Simulation summary

trinickel aluminide (Ni3Al) (Pm-3m, No. 221), interstitial hydrogen atom, most stable site, H next to 6 Ni
functional: r²SCAN
remark: run without spin, though r2SCAN would give the crystal moments
shortest H-Ni distance: 1.79 Å
distance of H from the nearest ideal Ni site: 1.76 Å